Simulation summary

Compound, Method, Mean density of states in a window of roughly ±0.2 eV centred on EF [states/eV per atom], Largest atomic spin magnetic moment [μB], Magnitude of the largest atomic orbital magnetic moment [μB]
tetragonal Heusler FeRh2Sn, PBEsol+SOC, 0.819, 3.070, 0.097